First-principles data

formula; symmetry; system; functional; remark; E_f,eff (low T, stoichiometric composition) [eV]
Ta₂Si; I4/mcm, #140; Si-on-Ta antisite defect; r2SCAN + dilute-defect thermodynamics; not checked against measurements; 2.71
Al₃Zr; I4/mmm, #139; Al vacancy, the 4d Al site, D023 structure; r2SCAN + dilute-defect thermodynamics; not checked against measurements; 2.14
TiSi; Pnma, #62; Ti vacancy; RPBE + dilute-defect thermodynamics; not checked against measurements; 2.06
Ni₅Al₃; Cmmm, #65; Al self-interstitial, having pushed one Ni off its site, with the a axis shorter than b; PBEsol + dilute-defect thermodynamics; "not checked against measurements; may not be converged with the cell's size; may depend on the cell's size"; 4.05
Al2Y; Fd-3m; Y vacancy; RPBE + dilute-defect thermodynamics; not checked against measurements; 1.59
Zr₄Al₃; P6/mmm, #191; Zr-on-Al antisite defect; r2SCAN + dilute-defect thermodynamics; not checked against measurements; 1.56
Al6Re; Cmcm; Al on Re's site; PBEsol + dilute-defect thermodynamics; not checked against measurements; 1.28
PtAl; P2₁3, #198; Al-on-Pt antisite defect; r2SCAN + dilute-defect thermodynamics; "not checked against measurements; may not be converged with the cell's size"; 2.38
Al₈Mo₃; C2/m, #12; Al-on-Mo antisite defect, the 4i Mo site, cell with β = 101°; r2SCAN + dilute-defect thermodynamics; not checked against measurements; 1.98
NbSi₂; P6₂22, #180; Nb vacancy; RPBE + dilute-defect thermodynamics; not checked against measurements; 2.19
PtSi; Pnma, #62; Pt-on-Si antisite defect; r2SCAN + dilute-defect thermodynamics; "not checked against measurements; the crystal distorts easily, so it may depend on the cell"; 1.64
Al₃Li; Pm3̄m, #221; Li self-interstitial; PBEsol + dilute-defect thermodynamics; "not checked against measurements; a host atom left its site as it relaxed; defects are too plentiful for the dilute model"; 1.98
AuAl2; Fm-3m; Au on Al's site; r2SCAN + dilute-defect thermodynamics; not checked against measurements; 1.39
MoSi₂; I4/mmm, #139; Mo self-interstitial; RPBE + dilute-defect thermodynamics; "not checked against measurements; a host atom left its site as it relaxed; may not be converged with the cell's size"; 8.31
Ru₂Al₃; I4/mmm, #139; Al vacancy, the 2a Al site; RPBE + dilute-defect thermodynamics; not checked against measurements; 3.32
ScSi; Cmcm, #63; Sc vacancy; RPBE + dilute-defect thermodynamics; not checked against measurements; 1.94